According to r2SCAN meta-GGA, F on O's site next to Sc on Mg's site in MgO (Fm-3m) (in its lowest form at each charge) (remark: the spin is unsure; not checked against measurements) has a relaxation volume of the defect with charge 0 of 13.0 Å^3.
At the r2SCAN meta-GGA level, a Ga atom (neighbours O at 1.83, 1.90 and 1.91 Å; nearest metal Ga at 3.12 Å; 1.72 Å from the defect) with the most spin in its sphere at an O vacancy holding one H (charge 0; as H on metal; the missing O was bonded to 3 Ga; nearest metals Ga at 1.7 Å, Ga at 1.9 Å, Ga at 2.3 Å, Zn at 3.4 Å and Zn at 3.7 Å) in amorphous Ga-Zn oxide (Ga:Zn = 1:2) (remark: not checked against measurements; a learned potential made the glass; it may ionize in a larger cell; this method's Ga and In couplings were 30 to 70% too small in two measured radicals; the isotropic part lacks core polarization; this form is never the stable one in HSE06) shows a ⁶⁹Ga Fermi-contact hyperfine constant of 3052 MHz, a gallium-69 principal hyperfine value of least magnitude of 2990 MHz, a principal ⁶⁹Ga hyperfine coupling constant of intermediate magnitude of 2992 MHz and a largest-magnitude ⁶⁹Ga A-tensor principal component of 3173 MHz.
At the HSE06 hybrid DFT level, a Mn-for-Y substitution in bixbyite Y<sub>2</sub>O<sub>3</sub> (yttrium site having 6 oxygen neighbours, mean distance 2.28 Å, excess of spin-up over spin-down worth 3 μB at charge +1 and 4 μB at charge 0) shows a mass-weighted lattice relaxation ΔQ between the +1 and 0 charge states of 3.06 amu^½ Å and a largest shift in atomic position between the relaxed +1 and 0 charge states of 0.40 Å.
At the r2SCAN ΔSCF on r2SCAN+rVV10 geometries level, a surface Zn atom (bonded to 3 O, and to N of the adsorbate; 1.0 Å below the adsorbate-free surface's top heavy atom) beside the adsorbed product of the step Hf(NMe2)3* → Hf(NMe2)2* + NMe2* (earlier: Hf(NMe2)4 dissociates at its bond to NMe2) on clean amorphous InGaZnO4 (coverage 0.86 per nm²) (remark: its lab check passed, but had no case like this; one small patch, and a learned potential made the glass; the product may have lower forms) shows a binding energy offset of the zinc 2p3/2 photoemission peak from the substrate's own peak of 0.34 eV, an initial-state component of the Zn 2p3/2 binding energy shift with respect to the substrate line of 0.38 eV and a Zn 2p3/2 final-state shift vs. the substrate line of -0.04 eV.
According to r2SCAN meta-GGA, a nearest-neighbor O_Se–P_Se pair in 2H-tungsten diselenide (2H polytype, at the measured lattice, charge 0, C1 symmetry, local vibrational mode: the 5th highest of 7, mainly a stretch of W-P) has a KE(defect P)/KE(mode) of 0.88, a fractional contribution to the mode kinetic energy from a W neighbour 2.06 Å away from the O of the defect of 0.08 and an angle between the c axis and the displacement of the defect P atom of 69 deg.
At the r2SCAN meta-GGA level, Mn_Al in CuAu-I GaAlAs2 (an ordered alloy) shows a Bader charge on Mn for defect charge state q = +1 of 0.93 e, a Bader charge on Mn for defect charge state q = 0 of 0.94 e and a Bader charge on Mn for defect charge state q = -1 of 0.94 e.
At the PBE0-D3(BJ) level, the gas-phase reaction LaCp2(NMe2) → LaCp2 + NMe2 (remark: not checked against measurements) shows a ΔrS(298 K, 1 bar) of 194 J/(mol K).
According to RPBE//rev-vdW-DF2, the reaction MoH(Cp)* → MoH* + (Cp)* on Mo/Si-terminated tetragonal MoSi2(110) (remark: the saddle has no imaginary mode on a rigid slab) has a forward activation barrier from the adsorbed reactant of 2.90 eV.
According to r2SCAN meta-GGA, HfO2 (orthorhombic, Pca21, polar) with 3.12% of the anions replaced by S (stress-free, Hf32O62S2 cell, single domain, axis 1 the long one and 3 along the polarization as counted from fluorite) (remark: not checked against measurements) has an elastic constant C44 of 84 GPa, an elastic constant C55 of 92 GPa and an elastic constant C66 of 133 GPa.
According to r2SCAN with HSE06 band edges, Cr_Y in trigonal yttrium oxyfluoride (remark: less sure for a partly filled d or f shell; the host's gap may be too narrow; this method missed its lab check) has an E(+/2+) - E_VBM of 1.48 eV, an E_CBM - E(+/2+) of 5.16 eV, an E(0/+) - E_VBM of 3.09 eV, a donor ionization energy (0/+) of 3.55 eV, an acceptor ionization energy (−/0) of 3.94 eV and an E_CBM - E(−/0) of 2.70 eV.
At the transition-state theory on r2SCAN+rVV10 with RPBE's prefactor level, a W adatom on Fe(100) (remark: this method missed its lab check on barriers) shows a single-path hopping rate in the most favorable direction at 25 °C of 8400 s⁻¹, a single-path hopping rate in the most favorable direction at 100 °C of 370000 s⁻¹, a single-path hopping rate in the most favorable direction at 250 °C of 2.8e+07 s⁻¹ and a single-path hopping rate in the most favorable direction at 400 °C of 3.1e+08 s⁻¹.
According to LAK ΔSCF on r2SCAN geometries, an In atom (with a share of the trapped electrons; neighbours O at 2.17, 2.19, 2.25, 2.43 and 2.57 Å; nearest metal Zn at 2.69 Å; 1.89 Å from the defect) at an O vacancy (charge 0; the missing O was bonded to 2 In and 2 Zn; nearest metals Zn at 1.6 Å, In at 1.9 Å, In at 2.4 Å, Zn at 2.6 Å and Ga at 3.3 Å) in amorphous mixed oxide of indium, gallium and zinc in the atomic proportions 1:1:2 (remark: not checked against measurements; a learned potential made the glass) has an In 3d core-level binding energy shift relative to the In average in the defect-free film of -0.08 eV.
According to r2SCAN meta-GGA, F_i in amorphous Ga2O3 (at a site where it rests at charge -1 as a fluoride ion, with F bonded to Ga at 1.89 Å, Ga at 1.97 Å, Fermi level at the conduction band minimum, against ½F2) (remark: a learned potential made the glass; not checked against measurements; one site in one model) has a defect formation energy, q = -1 of -3.88 eV.
According to r2SCAN+rVV10, the reaction O-H* + La(iPrCp)3 → O-La(iPrCp)2* + iPrCpH (first ligand exchange) on α-cristobalite SiO2(101) with 4.9 single silanols per nm² (1.63 nm² cell) has a ZPE correction to E_ads (before reaction) of 0.00 eV and a vibrational zero-point energy of the separated products relative to the separated reactants of -0.01 eV.
At the r2SCAN meta-GGA level, Nb at the coincidence interface of Ru(0001) with Al-terminated α-Al2O3(0001) (most stable site, one solute atom per 0.76 nm², matched at 3:1 surface cells, rotated by 30°, Al2O3 strained by -1.6% and -1.6%) (remark: an idealized interface, with no sites tried inside the Al2O3) shows a shortest Nb-Ru distance from the solute of 2.63 Å, a Bader charge of the niobium solute of 1.37 e and a volume of the Voronoi polyhedron around the Nb solute of 14.0 Å^3.
According to r2SCAN+rVV10//rev-vdW-DF2, the reaction SiH2Cl2* → SiHCl2* + H* on Si-terminated C54-TiSi2(111) precovered with 4.4 CH3CH(CH3)O per nm² (1.36 nm² cell) (remark: the same calculation in rev-vdW-DF2 missed its lab check on clean surfaces' barriers; the layer has a lower arrangement that the search missed; the surface itself rearranges; counts from the reactant's rearranged layer; the top may be too high, as its layer is in a higher form than the reactant's; the search may have missed a lower arrangement of the layer; getting through the layer probably has a higher barrier) has a transition-state energy referenced to the vapor-phase reactant of 0.89 eV.
At the r2SCAN meta-GGA level, an added nitrogen atom in amorphous Ta50N32O18 (mean over cells, most stable site half filled in equilibrium with ideal N2 gas) (remark: not checked against measurements; a site's energy may be too low, if the glass itself settled; a most stable site has a host atom moved to another place, and a lower one may have been missed; a cell of the glass isn't fully settled; a learned potential made the glass) shows a log10 of the gas pressure in bar at 25 °C of -72.0, a log10 of the gas pressure in bar at 100 °C of -55.7 and a log10 of the gas pressure in bar at 400 °C of -26.9.
At the HSE06 hybrid DFT level, Se on O's site in monoclinic HfO2 (P21/c) (charge -1, spin 1/2, on the O site with 3 Hf at a mean 2.08 Å, about C1 symmetry) shows a total spin population on the Hf atoms of 0.67 electrons, a total spin population on the O atoms of 0.32 electrons and a total spin population on the Se atoms of 0.01 electrons.
According to HSE06 hybrid DFT, a nearest-neighbor Al_Ge–F_i pair in germanium (in its lowest form at each charge) has a V_rel (q = -2, EF = VBM) of 11.4 Å^3, a ΔV_rel (q = -2, EF = EC) of -5.0 Å^3, a strain derivative of the defect formation energy, dE_f/dε, for biaxial tension in the (001) plane, q = -2, EF at the VBM of -67 meV/%, a lowest slope of formation energy vs. tensile strain among defect orientations, uniaxial stress along [110], charge -2, Fermi level at the valence band maximum of -52 meV/% and a formation energy change per unit tensile strain under [110] uniaxial stress, highest value over orientations, q = -2, EF at the valence band maximum of -13 meV/%.
At the r2SCAN+rVV10 level, the reaction PH3(g) → PH2* + H* (dissociative adsorption; PH2 goes to the Al rest atom and H to the Al adatom) at an adatom and the nearest rest atom (bare Al and bare Al) on clean AlN(0001) (2×2) Al-adatom surface (1.00 nm² cell) (remark: not checked against measurements; one fragment hasn't reached its own site; other bonds change too) shows a reaction energy relative to the separated reactants of -2.12 eV.
At the DFT (PBEsol) level, randomly placed Zr vacancies in Zr2Si (I4/mcm) (6.2 per 100 lattice sites, or 9% of the Zr sites, begun with parallel moments) (remark: from only one cell; not fully relaxed; relaxed without spin) shows a root-mean-square displacement of atoms from their ideal lattice positions of 0.17 Å and an ε₁,max over all cells, relative to the perfect crystal at equal volume, ±2 points of 0.9 %.
According to TASK on r2SCAN geometries, 3C-SiC (F-43m) with Pb on 6.25% of the C sites (3.0×10²¹ cm⁻³) (periodic array of neutral dopants, at the undoped r2SCAN lattice, no spin-orbit coupling) (remark: not checked against measurements; the doped cell is a semimetal; the valence band edge is ill-defined) has a shift caused by doping in the lowest of the levels split from the top of the valence band of -0.636 eV, a spectral weight (SW) of the lowest of the levels split from the top of the valence band of 60 %, a ΔE on doping of the 2nd-lowest split VBM level of 1.502 eV and a spectral weight of the second-lowest VBM-derived level of 32 %.
According to r2SCAN+rVV10, a bilayer of GaSe-type Ga2SeTe (Te-Ga-Ga-Se from the bottom) on ZrSe2 in AbC CbbC stacking (sites lettered from the bottom, anions in capitals, strained to a common lattice) (remark: not checked against measurements; rough, as the gap is nearly or fully closed) has an energy relative to AbC AccA stacking of 80.14 meV per unit cell, a perpendicular distance between facing atomic planes of neighbouring layers of 3.941 Å and a potential step (top vacuum minus bottom vacuum) of -149.0 mV.
According to ωB97M-V//r2SCAN+rVV10, the reaction AsH2C(CH3)3(g) + Cl* → AsHC(CH3)3* + HCl(g) (exchange with a surface group; the molecule's H atom bonds to the surface group's Cl atom, and the rest of the molecule stays on the surface) at a surface Ga atom on otherwise clean GaAs(111)A 2×2 surface (a neighbouring As bears H, 1.66 nm² cell) (remark: not checked against measurements; the barrier may be largely the molecule's release from another site) has an activation barrier relative to the adsorbed state of 1.82 eV, an ETS − E(separated reactants) of 0.81 eV, a barrier for the back reaction of the adsorbed products of 0.05 eV and an effective energy barrier including the desorption step (largest climb from any state to any later state) of 2.01 eV.